Computed values

rev-vdW-DF2 gives Ni(EtCp)2 adsorbed on Si-terminated NiSi2(111) a zero-point energy change on adsorption of 0.05 eV, a net Bader charge on the adsorbate of -0.17 e, a work function change on adsorption (one adsorbate per 1.54 nm²) of -1.15 eV and a highest harmonic wavenumber of the adsorbate of 3154 cm-1.
harmonic transition-state theory on r²SCAN+rVV10//rev-vdW-DF2 predicts that the transformation of surface-bound Ta(CH3O)3(NH2) into surface-bound Ta(CH3OH)(CH3O)2(NH) on the nitrogen-terminated (10-11) face of epsilon-TaN (remark: the same calculation in rev-vdW-DF2 missed its lab check on barriers) has a log10 of the forward rate constant in s⁻¹ (200 °C) of 1.8, a log10 of the forward rate constant in s⁻¹ (300 °C) of 3.9, a log10 of the forward rate constant in s⁻¹ (400 °C) of 5.3 and a log10 of the backward rate constant in s⁻¹ (300 °C) of 10.2.
transition-state theory on HSE06-D3(BJ)//r²SCAN+rVV10 predicts that SiH4 adsorbed on clean Ge(100)-p(2×2) with buckled dimers (1.28 nm² cell, gas at 10 Pa) (remark: not checked against measurements) has a log10 of the equilibrium fractional coverage by the intact molecule, ignoring reactions (250 °C) of -6.0.
r²SCAN with spin–orbit coupling + Boltzmann transport with a constant mean free path gives CaHgPb (#194) (r2SCAN structure) (remark: not checked against measurements) a transverse orbital magnetoresistance Δρ/ρ (averaged over three axes, with field times mean free path at 100 T nm) of 1.6 %, a transverse orbital magnetoresistance Δρ/ρ (averaged over three axes, with field times mean free path at 1000 T nm) of 52 %, a longitudinal orbital magnetoresistance Δρ/ρ (averaged over three axes, with field times mean free path at 100 T nm) of 0.28 % and a longitudinal orbital magnetoresistance Δρ/ρ (averaged over three axes, with field times mean free path at 1000 T nm) of 6.7 %.
r²SCAN on HSE06 geometries predicts that interstitial H next to interstitial O in monoclinic ZrO2 (P21/c) (charge 0, spin 1/2, about C1 symmetry, nucleus: O with 1 H at 0.97 Å and 3 Zr at 2.28 to 2.40 Å, part of the defect, 2.04 Å from the atom with the most spin) (remark: this charge is never the stable one) has a quadrupole coupling eQVzz/h of ¹⁷O of 4.58 MHz and a net spin on the atom (in its Voronoi cell) of 0.245 electrons.
DFT-r2SCAN predicts that Mn at the coincidence interface between Ru(0001) and β-Si3N4(0001) (one solute atom per 1.58 nm², matched at 25:3 surface cells, rotated by 30°, Si3N4 strained by 2.6% and 2.6%) (remark: not checked against measurements; an idealized interface, with no sites tried inside the Si3N4) has a segregation energy from a substitutional site in bulk Ru (negative if bound) (most stable site) of -0.77 eV.
RPBE + dilute-defect thermodynamics predicts that ZrAl (Cmcm) (0.2 at.% excess Al) (remark: the same calculation in r2SCAN missed its lab check on diffusion in compounds; a lower path may exist) has an effective activation energy at 300 °C of diffusion by the divacancy, formation plus migration (along a) of 4.95 eV.
transition-state theory on ωB97M-V//r²SCAN+rVV10 with a CCSD(T) cluster correction gives the etch step (*O)2SiF2 + HF(g) + H2O(g) → (*O)SiF3 + *OH + H2O(g) (HF breaking the Si-O back bond, with H2O as the proton's relay; once the site has reacted with 1 HF) on OH-covered amorphous SiO2 (4.1 nm⁻²) (at a site where one Si atom starts bonded to F at 1.57, F at 1.57, O at 1.61, O at 1.61 Å, 1.45 nm² cell) (remark: r2SCAN+rVV10 missed its lab check on barriers; one patch of a glass that a learned potential made; one site of one small amorphous model; the surface is metastable, as it has a lower form) a log10 of the rate constant of crossing the barrier in s⁻¹ (from the adsorbed state, 25 °C) of -4.2, a log10 of the rate constant of crossing the barrier in s⁻¹ (from the adsorbed state, 250 °C) of 2.4 and a log10 of the rate constant of crossing the barrier in s⁻¹ (from the adsorbed state, 600 °C) of 6.0.
ωB97M-V//ωB97X-D3(BJ) predicts that gaseous HfCp (name: (cyclopentadienyl)hafnium) (remark: more diffuse functions might bind the anion more) has a Hf 5d share of the extra electron's orbital in the relaxed anion of 80 %, a C 2p share of the extra electron's orbital in the relaxed anion of 16 %, a share of the extra electron's orbital in the relaxed anion that lies outside the free atoms' occupied shells of 4 % and a root-mean-square radius of the extra electron's orbital in the relaxed anion of 1.8 Å.
vdW-DF2 gives NEt3 adsorbed on Ru(0001), with a full layer of H in fcc hollows (coverage 0.99 per nm², intact) (remark: not checked against measurements; at best metastable, as a reacted form is lower in r2SCAN+rVV10) an adsorption energy (negative if bound) of -0.51 eV.
DFT (LDA) predicts that RP-phase Ca2SnO4 (stress-free, space group Pbca, the ideal Ruddlesden-Popper cell's axes a ≤ b, single domain at 0 K and fixed strain) (remark: not checked against measurements) has a permittivity between fields of ±1 MV/cm (along b) of 13.2, a polarization induced by 1 MV/cm (along b) of 1.08 μC/cm² and an energy density stored at 1 MV/cm (along b) of 0.54 J/cm³.
r²SCAN ΔSCF on r²SCAN+rVV10 geometries predicts that a Si atom (in C3H9Si; bonded to 3 C, and to Si of the surface) of reacted SiMe3(NHSiMe3) (split into C3H9Si (on Si) and C3H10NSi (on Si)) on clean Si(100)-p(2×2) with buckled dimers (coverage 0.85 per nm²) (remark: not checked against measurements; other products may be lower) has a core-level Si 2p3/2 binding-energy shift (relative to Si bonded to N and 3 C in gaseous SiMe3(NHSiMe3)) of -1.03 eV, an initial-state part of the Si 2p3/2 shift (relative to Si bonded to N and 3 C in gaseous SiMe3(NHSiMe3)) of 0.97 eV and a final-state (screening) part of the Si 2p3/2 shift (relative to Si bonded to N and 3 C in gaseous SiMe3(NHSiMe3)) of -2.00 eV.
DFT-r2SCAN gives an O atom (bonded to 1 In, 1 Ga and 2 Zn; 4.00 Å from the defect) at interstitial H (charge +1; as a hydroxyl; nearest metals Zn at 2.4 Å, In at 2.6 Å, In at 2.7 Å, Zn at 2.9 Å and Zn at 3.0 Å) in a-InGaZnO4 model prepared by cooling at 3 K/ps (remark: such values missed their lab check; a learned potential made the glass) a quadrupole coupling C_Q of ¹⁷O of -2.92 MHz and a field-gradient asymmetry η of 0.47.
DFT-r2SCAN predicts that an O atom (neighbours Ga at 1.99 Å (which has 4 O), In at 2.06 Å (5 O), In at 2.18 Å (6 O), In at 2.22 Å (7 O); 2.48 Å from the defect) at interstitial H (charge -1; as H on metal; nearest metals Ga at 1.7 Å, In at 2.0 Å, In at 2.7 Å, Ga at 3.0 Å and In at 3.6 Å) in a-InGaO (In:Ga = 1:1) (remark: such values missed their lab check; a learned potential made the glass; usually not the lowest form at this charge) has a quadrupole coupling C_Q of ¹⁷O of -2.40 MHz and a field-gradient asymmetry η of 0.78.
PW6B95-D3(BJ)//ωB97X-D3(BJ) predicts that the product complex for the gas-phase protonolysis reaction Ir(CH2CHCH2)(CO)3 + HI → IrI(CO)3 + CH3CHCH2 (singlet) (remark: not checked against measurements) has an enthalpy at 298 K relative to the separated reactants of -125.0 kJ/mol.
DFT-r2SCAN predicts that an O atom (bonded to 1 In and 3 Zn; 3.64 Å from the defect) at an O vacancy (charge +2; the missing O was bonded to 2 In and 2 Zn; nearest metals In at 1.8 Å, Zn at 2.2 Å, Zn at 2.5 Å, In at 2.9 Å and Zn at 3.2 Å) in a-InZnO (In:Zn = 1:5) (remark: not checked against measurements; a learned potential made the glass; without the cell's charged background, about 0.2 eV higher per unit of positive charge; with the core hole its sign may differ) has an initial-state O 1s binding-energy shift (relative to its element's mean in the defect-free film) of 0.39 eV and an initial-state O 1s binding-energy shift (relative to the same atom without the defect) of -0.26 eV.